Calculated properties

PET-MAD-S 1.6 (machine-learned potential) run on orthorhombic Ga₃BP₄ (Pmm2, #25) finished: bulk modulus = 93 GPa
MACE-MPA-0 (machine-learned potential) run on monoclinic CaMgSe₂ (C2/m, #12) finished: bulk modulus = 41 GPa